Calculated properties

r2SCAN-D4//ωB97X-D3(BJ) gives the gas-phase dissociation PdCp → Pd + Cp (remark: not checked against measurements; a structure keeps a stray imaginary mode) a bond dissociation energy at 0 K of 2.12 eV.

r2SCAN predicts that N on O's site next to interstitial H in monoclinic ZrO2 (space group P21/c) (charge +2, at a 3-fold site of O, C1 symmetry, atom: the defect's N, with 1 H, 1 O and 2 Zr as neighbours) has an on-site IFC along the stiffest principal axis (rest of the lattice fixed) of 50.2 eV/Å², a middle eigenvalue of the on-site force-constant matrix with all other atoms held fixed of 25.4 eV/Å² and a lowest eigenvalue of the single-atom Hessian (all other atoms frozen) of 14.2 eV/Å².

ωB97M-V//ωB97X-D3(BJ) predicts that the gas-phase dissociative electron attachment e⁻ + iPrNH2 → NHiPr + H⁻ (parent molecule: isopropylamine) (remark: not checked against measurements) has a thermochemical threshold E_th(0 K) of 3.47 eV.

r2SCAN gives the Si–vacancy complex (Si_As–Vac_As) in gallium monoarsenide (GaAs) (net charge +2 e) (remark: such values missed their lab check; one k-point can split like atoms by about 0.3 eV) an initial-state As 3d core-level shift ΔE_B with respect to the perfect crystal for the atom at 6.0 Å from the defect centre of 0.20 eV and an initial-state As 3d core-level shift ΔE_B with respect to the perfect crystal for the atom at 6.1 Å from the defect centre of 0.63 eV.

DD-PBE0 gives a-InGaZnO (In:Ga:Zn = 2:2:1) with one O atom replaced by F (averaged over sites) (remark: a learned potential made the glass; not checked against measurements; some sites trap no further electrons; some of its traps are shallow in r2SCAN, and may ionise in a larger cell) a (+/-) level's depth below the conduction band minimum of -0.29 eV.

DD-PBE0 on HSE06 geometries gives the B–B complex (B_C–B_C) in 4H-carborundum (space group P6_3mc) (4H polytype, charge -1, spin 1/2, on the quasi-cubic site of C and the quasi-cubic site of C, about Cs symmetry, nucleus: C with 4 Si at 1.88 to 1.91 Å, 3.1 Å from the atom with the most spin, mean of 2 alike) an isotropic ¹³C hyperfine coupling constant of 16.1 MHz, an anisotropic ¹³C HFC A_aniso (A∥ = A_iso + 2A_aniso) of 4.82 MHz and a ∫(ρ↑ − ρ↓) dV over the atom's Voronoi cell of 0.046 electrons.

r2SCAN predicts that an O atom (bonded to 3 In and 1 Zn; to 2 In and 1 Zn without the defect; 3.49 Å from the defect) at interstitial H (charge +1; as a hydroxyl; nearest metals In at 2.6 Å, In at 2.6 Å, In at 2.7 Å, In at 2.8 Å and In at 2.8 Å) in amorphous In-Zn mixed oxide with a molar In-to-Zn ratio of 1:1 (remark: such values missed their lab check; a learned potential made the glass; includes a lasting rearrangement of the glass) has an electric quadrupole coupling constant C_Q of the O-17 nucleus of 2.64 MHz and a quadrupolar asymmetry of 0.80.

rev-vdW-DF2 predicts that NH on Co/Si-terminated CoSi2(110) has a Bader charge on the adsorbate (net) of -1.46 e, a Δφ on adsorption at 1.21 nm² per adsorbate of -0.25 eV and an ω_max of the adsorbate (harmonic) of 3446 cm^-1.

LAK on r2SCAN geometries gives an O atom (bonded to 2 In, 1 Ga and 1 Zn at 1.89 to 2.37 Å) in amorphous In-Ga-Zn-O (In:Ga:Zn = 1:1:4) (non-defective cell, melt-quench realization 3) (remark: such values missed their lab check; a learned potential made the glass) an electric quadrupole coupling constant C_Q of the O-17 nucleus of -1.54 MHz.

scalar-relativistic Hartree-Fock gives an isolated neutral Si–Ga atom pair (lowest-energy electronic solution found, vs. two non-interacting atoms) (remark: not checked against measurements) a potential energy of interaction with the atoms 0.2 Å apart of 8284.2 eV, a potential energy of interaction with the atoms 0.25 Å apart of 5191.5 eV, a potential energy of interaction with the atoms 0.3 Å apart of 3397.7 eV, a potential energy of interaction with the atoms 0.35 Å apart of 2291.0 eV, a potential energy of interaction with the atoms 0.4 Å apart of 1594.8 eV and a potential energy of interaction with the atoms 0.45 Å apart of 1149.8 eV.

r2SCAN gives an O atom (bonded to 4 Ga; to 3 Ga without the defect; 3.73 Å from the defect) at an O vacancy holding two H (charge +2; as one H on metal and a hydroxyl; the missing O was bonded to 3 Ga; nearest metals Ga at 1.8 Å, Ga at 1.9 Å, Ga at 2.2 Å, Ga at 3.4 Å and Ga at 3.7 Å) in amorphous Ga-Zn oxide (Ga:Zn = 5:1) (remark: not checked against measurements; a learned potential made the glass; without the cell's charged background, about 0.2 eV higher per unit of positive charge; with the core hole its sign may differ) an initial-state oxygen 1s core-electron binding energy minus its mean value in the film without defects of 0.20 eV and an O 1s BE shift (initial state only, same atom, defective minus pristine) of -0.02 eV.

rev-vdW-DF2 gives SiMeCl3 adsorbed on bare C54-TiSi2(001) (coverage 0.64 per nm², reacted: split into SiCH3Cl2 (on Si and Ti) and Cl (on Ti), 1 Si-Cl bond opened) (remark: not checked against measurements; the thin slab distorts; the surface is metastable, as it has a lower form; other products may be lower) a reactive adsorption energy from the gas (negative if exothermic) of -2.56 eV.